Calculated properties

## 1T-TiSeS (space group P3m1)
vdW-DF3-opt2 results
magnetic moment per atom: 0.00 μB per atom

## rhombohedral ordered HfBr0.5Cl0.5 (space group R3m), temperature: 300
a constant relaxation time in PBE with spin-orbit coupling results
undoped Seebeck coefficient at room temperature: -47 μV K⁻¹

## B1 holmium(III) nitride
r²SCAN results
volumetric mass density: 10.38 g/cm^3
measured: density 10.19 g/cm³ (X-ray density)

## Ba2SrNbO5(OH) (space group P21)
HSE results
calculated smallest direct gap: 5.04 eV